First-principles data

tetragonal Ca<sub>4</sub>YMg<sub>5</sub> (#123) by r2SCAN meta-GGA → occupation n_4d per Y atom 2.6, centroid of the occupied Y 4d PDOS (E<sub>F</sub> = 0) -1.03 eV
triclinic Mn<sub>2</sub>TaSe<sub>4</sub> (#2) by r2SCAN meta-GGA → absolute local spin moment on Mn including SOC 4.20 μB
La3Pd2Pt2Ge4 (Immm) by r2SCAN meta-GGA → formation enthalpy -1.1 eV atom⁻¹
triclinic (C<sub>6</sub>H<sub>10</sub>N<sub>2</sub>)Cl<sub>2</sub> (#2) by r2SCAN+rVV10 → nitrogen electric field gradient (V<sub>zz</sub>) 2.47 ×10²¹ V/m², η of the EFG at N 0.05, absolute value of the nuclear quadrupole coupling constant of nitrogen 1.22 MHz, highest-frequency N NQR line 0.932 MHz, chlorine electric field gradient (V<sub>zz</sub>) -2.76 ×10²¹ V/m², η of the EFG at Cl 0.79
orthorhombic Ba<sub>2</sub>CrTe<sub>3</sub> (#62) by r2SCAN+rVV10 → occupation n_5p per Ba atom 6.0, centroid of the occupied Ba 5p PDOS (E<sub>F</sub> = 0) -13.58 eV, occupation n_3d per Cr atom 4.9, centroid of the occupied Cr 3d PDOS (E<sub>F</sub> = 0) -1.73 eV, occupation n_5s per Te atom 1.8, centroid of the occupied Te 5s PDOS (E<sub>F</sub> = 0) -10.71 eV
orthorhombic Cm(SO<sub>4</sub>)F (#62) by r2SCAN meta-GGA → occupation n_2p per O atom 4.8, occupied O 2p band center relative to the valence band maximum -3.27 eV, occupation n_2p per F atom 5.5, occupied F 2p band center relative to the valence band maximum -2.81 eV
monoclinic Ca<sub>2</sub>Ru<sub>2</sub>Ga<sub>2</sub>C (#12) by r2SCAN meta-GGA → carbon electric field gradient (V<sub>zz</sub>) -3.16 ×10²¹ V/m², η of the EFG at C 0.38
orthorhombic Pt<sub>2</sub>Cu (#63) by r2SCAN meta-GGA → real part of the dielectric constant at a wavelength of 633 nm -20, imaginary part of the dielectric function at 633 nm 27
orthorhombic RbLiNpS<sub>3</sub> (#63) by r2SCAN+rVV10 → average QTAIM charge of Rb 0.83 e, average QTAIM charge of Li 0.87 e, average QTAIM charge of Np 2.04 e, average QTAIM charge of S -1.24 e
hexagonal ZrTi<sub>2</sub>B<sub>6</sub> (#191) by r2SCAN meta-GGA (remark: metallic, and in good metals electrons carry most of the heat) → electron thermal conductivity k<sub>e</sub> at 300 K (WF law) 110 W/(m K), Pugh's ductility index (B/G) 1.01, longitudinal elastic wave velocity (v<sub>l</sub>) 10.7 km/s, sound velocity v<sub>T</sub> (shear mode) 7.02 km/s, mean sound speed 7.70 km/s, Θ<sub>D</sub> 1095 K, minimum lattice thermal conductivity 3.2 W/(m K)
CaMgIn2 (P4/mmm) by r2SCAN meta-GGA → formation enthalpy -0.4 eV atom⁻¹
Fr4Ca3Cl10 (I4/mmm) by r2SCAN+rVV10 → m<sub>e</sub>* in the ab plane 0.41 mₑ, electron effective mass along c 1.0 mₑ
orthorhombic Y<sub>7</sub>Ir<sub>2</sub>Te<sub>2</sub> (#44) by r2SCAN meta-GGA → occupation n_4d per Y atom 2.0, centroid of the occupied Y 4d PDOS (E<sub>F</sub> = 0) -2.00 eV, occupation n_5d per Ir atom 8.1, centroid of the occupied Ir 5d PDOS (E<sub>F</sub> = 0) -2.63 eV, occupation n_5s per Te atom 1.6, centroid of the occupied Te 5s PDOS (E<sub>F</sub> = 0) -12.29 eV
LaPd3Al2 (P6/mmm) by r2SCAN meta-GGA → lanthanum electric field gradient (V<sub>zz</sub>) 4.11 ×10²¹ V/m², η of the EFG at La 0.00, absolute value of the nuclear quadrupole coupling constant of lanthanum 20.5 MHz, highest-frequency La NQR line 4.38 MHz, palladium electric field gradient (V<sub>zz</sub>) -4.15 ×10²¹ V/m², η of the EFG at Pd 0.30
orthorhombic Zr<sub>6</sub>VZn<sub>5</sub> (#65) by r2SCAN meta-GGA → net magnetization 0.0 μB per atom
orthorhombic Y<sub>2</sub>Rh<sub>3</sub>Ir<sub>2</sub>B<sub>4</sub> (#69) by r2SCAN meta-GGA → avg. Bader vol. (Y) 14.5 Å³, avg. Bader vol. (Rh) 16.8 Å³, avg. Bader vol. (Ir) 17.9 Å³, avg. Bader vol. (B) 8.5 Å³
Ba8Sb3AsBr4 (R-3m) by r2SCAN+rVV10 → formation enthalpy -1.8 eV atom⁻¹
monoclinic C<sub>13</sub>H<sub>9</sub>FN<sub>2</sub>O<sub>4</sub> (#4) by r2SCAN+rVV10 → fluorine electric field gradient (V<sub>zz</sub>) 28.2 ×10²¹ V/m², η of the EFG at F 0.05
tetragonal YHfGa<sub>6</sub> (#123) by r2SCAN meta-GGA → real part of the dielectric constant at a wavelength of 633 nm -6.6, imaginary part of the dielectric function at 633 nm 30
podlesnoite (BaCa<sub>2</sub>(CO<sub>3</sub>)<sub>2</sub>F<sub>2</sub>) by r2SCAN meta-GGA → energy spacing of the two uppermost valence bands 0.02 eV
Hf3RhN (Cmcm) by r2SCAN meta-GGA → Hf 5d projected DOS at the Fermi level (states/eV per Hf atom) 0.45, Rh 4d projected DOS at the Fermi level (states/eV per Rh atom) 0.50, N 2p projected DOS at the Fermi level (states/eV per N atom) 0.043
Rb2LaThS4 (P2/m) by r2SCAN+rVV10 → ε<sub>2</sub> at 3 eV excluding the intraband (Drude) term 0.47, ε<sub>2</sub> at 5 eV excluding the intraband (Drude) term 6.5
tetragonal PdPt<sub>4</sub>Zn<sub>5</sub> (#123) by r2SCAN meta-GGA → average QTAIM charge of Pd -0.45 e, average QTAIM charge of Pt -0.68 e, average QTAIM charge of Zn 0.63 e
Li2PmYS4 (P2/m) by r2SCAN meta-GGA → shortest Li–S bond length 2.73 Å, shortest Y–S bond length 2.74 Å, shortest Pm–S bond length 2.80 Å